Computed values

formula	space group	method	result
AlPd₃	I4/mcm, tetragonal	PET-OMat-S (machine-learned potential)	c44 53.23 GPa; νH 0.369; polycrystalline longitudinal sound velocity 4.741 km/s; polycrystalline transverse sound velocity 2.163 km/s; ΘD (elastic) 294.7 K
TlKO₂	P-3m1, trigonal	SevenNet-0 (machine-learned potential)	c44 9.44 GPa; νH 0.380; polycrystalline longitudinal sound velocity 3.637 km/s; polycrystalline transverse sound velocity 1.598 km/s; ΘD (elastic) 210.5 K
NaLi2VO4	I-42m	PET-MAD-S 1.6 (machine-learned potential)	c44 41.91 GPa; νH 0.292; polycrystalline longitudinal sound velocity 5.807 km/s; polycrystalline transverse sound velocity 3.145 km/s; ΘD (elastic) 466.9 K
Ca₂SrBaSb₂O	I4mm, tetragonal	SevenNet-0 (machine-learned potential)	c44 16.43 GPa; νH 0.295; polycrystalline longitudinal sound velocity 3.606 km/s; polycrystalline transverse sound velocity 1.944 km/s; ΘD (elastic) 208.2 K
HfTiHg	P4/nmm	PET-OMAD-S (machine-learned potential)	c44 53.85 GPa; νH 0.400
In2Ga3PAs4	R3m	PET-MAD-S 1.6 (machine-learned potential)	c44 30.68 GPa; νH 0.264; Vickers hardness predicted by an empirical model 5.164 GPa; polycrystalline longitudinal sound velocity 4.522 km/s; polycrystalline transverse sound velocity 2.562 km/s; ΘD (elastic) 291.9 K
RhAuO₂	P6₃/mmc, hexagonal	SevenNet-l3i5 (machine-learned potential)	c44 30.98 GPa; νH 0.390; polycrystalline longitudinal sound velocity 4.544 km/s; polycrystalline transverse sound velocity 1.927 km/s; ΘD (elastic) 273.9 K
RuNa₂I₆	R-3, rhombohedral	rVV10	c44 9.51 GPa; highest spin moment of any atom 1.264 Bohr magnetons; νH 0.322
Mg2PtAg	P4/mmm	PET-MAD-S 1.6 (machine-learned potential)	c44 64.45 GPa; νH 0.339; polycrystalline longitudinal sound velocity 3.662 km/s; polycrystalline transverse sound velocity 1.808 km/s; ΘD (elastic) 236.3 K
ordered Ta₀.₅Nb₀.₅W₃	P4/mmm, tetragonal	PET-OMat-S (machine-learned potential)	c44 98.19 GPa; νH 0.322; polycrystalline longitudinal sound velocity 4.875 km/s; polycrystalline transverse sound velocity 2.497 km/s; ΘD (elastic) 326.4 K
Sn₂AgPd₂	P-3m1, trigonal	PET-OMAD-S (machine-learned potential)	c44 29.95 GPa; νH 0.392; polycrystalline longitudinal sound velocity 3.762 km/s; polycrystalline transverse sound velocity 1.588 km/s; ΘD (elastic) 199.6 K
ordered Cd₀.₂Zn₀.₈Te₀.₈S₀.₂	I-4, tetragonal	PET-MAD-S 1.6 (machine-learned potential)	c44 30.72 GPa; νH 0.298; polycrystalline longitudinal sound velocity 3.785 km/s; polycrystalline transverse sound velocity 2.029 km/s; ΘD (elastic) 223.3 K
CdNa₂OTe	P4/mmm, tetragonal	SevenNet-0 (machine-learned potential)	c44 29.53 GPa; νH 0.312; polycrystalline longitudinal sound velocity 3.934 km/s; polycrystalline transverse sound velocity 2.058 km/s; ΘD (elastic) 252.1 K
GaTiLaGe₂	I-4m2, tetragonal	GGA-PBEsol	c44 32.02 GPa; polarization-averaged intraband plasma energy 2.027 eV; in-plane Drude plasma frequency 2.068 eV; c-axis Drude plasma frequency 1.943 eV; ρ × λ (directional average) 31.30 10⁻¹⁶ Ω m²; bulk resistivity × MFP, basal plane 30.51 10⁻¹⁶ Ω m²
CdEu₄Ba	P4/mmm, tetragonal	PET-OMat-S (machine-learned potential)	c44 12.42 GPa; νH 0.198; polycrystalline longitudinal sound velocity 2.163 km/s; polycrystalline transverse sound velocity 1.328 km/s; ΘD (elastic) 124.8 K
ordered Sr₀.₅Ca₀.₅Cu	Fm-3m, cubic	HSE	c44 13.09 GPa; νH 0.285; polycrystalline longitudinal sound velocity 3.468 km/s; polycrystalline transverse sound velocity 1.903 km/s; ΘD (elastic) 213.4 K
AlInTe₃	R3c, rhombohedral	r²SCAN	c44 14.44 GPa; νH 0.337; polycrystalline longitudinal sound velocity 3.635 km/s; polycrystalline transverse sound velocity 1.802 km/s; ΘD (elastic) 194.4 K
TiZnCu₂S₄	I-42m, tetragonal	PET-MAD-S 1.6 (machine-learned potential)	c44 28.14 GPa; νH 0.382; polycrystalline longitudinal sound velocity 5.221 km/s; polycrystalline transverse sound velocity 2.284 km/s; ΘD (elastic) 288.6 K
Hg₃S₂Se	R3m, rhombohedral	SevenNet-0 (machine-learned potential)	c44 9.51 GPa; νH 0.384; polycrystalline longitudinal sound velocity 2.894 km/s; polycrystalline transverse sound velocity 1.256 km/s; ΘD (elastic) 138.6 K
W₃B₂	P4/mbm, tetragonal	PET-OMat-S (machine-learned potential)	c44 198.3 GPa; νH 0.282; polycrystalline longitudinal sound velocity 5.740 km/s; polycrystalline transverse sound velocity 3.163 km/s; ΘD (elastic) 463.0 K
LaIrAl6	P4/mmm	PET-MAD-S 1.6 (machine-learned potential)	c44 63.46 GPa; νH 0.246; polycrystalline longitudinal sound velocity 5.685 km/s; polycrystalline transverse sound velocity 3.301 km/s; ΘD (elastic) 406.2 K
BaAu	P63/mmc	PET-OMAD-S (machine-learned potential)	c44 15.30 GPa; νH 0.328; polycrystalline longitudinal sound velocity 2.677 km/s; polycrystalline transverse sound velocity 1.353 km/s; ΘD (elastic) 140.4 K
CuNiZrSi₂	I-4m2, tetragonal	MACE-MPA-0 (machine-learned potential)	c44 93.07 GPa; νH 0.272; polycrystalline longitudinal sound velocity 6.285 km/s; polycrystalline transverse sound velocity 3.517 km/s; ΘD (elastic) 483.6 K
SnPtPdSc	F-43m, cubic	GGA-PBEsol	c44 66.09 GPa; polarization-averaged intraband plasma energy 4.829 eV; ρ × λ (directional average) 12.93 10⁻¹⁶ Ω m²; νH 0.414
MgNb2Si2	P4/mbm	PET-OMat-S (machine-learned potential)	c44 111.5 GPa; νH 0.245; polycrystalline longitudinal sound velocity 6.938 km/s; polycrystalline transverse sound velocity 4.034 km/s; ΘD (elastic) 526.5 K
Cu₂Zn₃V	P4/mmm, tetragonal	PET-MAD-S 1.6 (machine-learned potential)	c44 103.0 GPa; νH 0.337; polycrystalline longitudinal sound velocity 4.793 km/s; polycrystalline transverse sound velocity 2.379 km/s; ΘD (elastic) 340.3 K
IrNaS₂	P6₃/mmc, hexagonal	PET-OMAD-S (machine-learned potential)	c44 15.13 GPa; νH 0.315
Al₃NiW₂	R-3m, rhombohedral	PET-OMat-S (machine-learned potential)	c44 101.0 GPa; νH 0.242; polycrystalline longitudinal sound velocity 5.655 km/s; polycrystalline transverse sound velocity 3.298 km/s; ΘD (elastic) 452.2 K
Sc4SnN2Se	P-6m2	MACE-MPA-0 (machine-learned potential)	c44 78.49 GPa; νH 0.224; polycrystalline longitudinal sound velocity 6.443 km/s; polycrystalline transverse sound velocity 3.844 km/s; ΘD (elastic) 498.0 K
Pt₅W	R32, rhombohedral	SevenNet-0 (machine-learned potential)	c44 49.44 GPa; νH 0.402; polycrystalline longitudinal sound velocity 4.091 km/s; polycrystalline transverse sound velocity 1.658 km/s; ΘD (elastic) 223.2 K
ZnCaBa	P4/mmm, tetragonal	PET-MAD-S 1.6 (machine-learned potential)	c44 13.32 GPa; νH 0.212; polycrystalline longitudinal sound velocity 3.173 km/s; polycrystalline transverse sound velocity 1.919 km/s; ΘD (elastic) 190.6 K
SnIn₂Se	I-42d, tetragonal	GGA-PBEsol	c44 21.48 GPa; νH 0.325; polycrystalline longitudinal sound velocity 3.330 km/s; polycrystalline transverse sound velocity 1.695 km/s; ΘD (elastic) 177.0 K